Within r2SCAN meta-GGA, NiAl (CsCl structure) Σ3 (111)[1-10] STGB containing Ag substituted for Ni (7.04 solute atoms per nm²) is found to have a shortest Ag-Ni distance of 2.55 Å, a shortest Ag-Al distance of 2.59 Å, a Bader charge of the Ag solute of -1.35 e and an expansion normal to the boundary, relative to the clean one of 0.57 Å.